First-principles data

formula	symmetry	case	theory	remark	result
tetragonal silver indium selenide	-	Ag-site Zn (Zn_{Ag}), substituted fraction x = 1/8	GGA-PBE	-	ΔE_sub -0.23 eV
GeHfO4	P63mc, No. 186	-	SCAN	doubtful: it includes the strain energy of another functional's geometry	E_form -2.66 eV/atom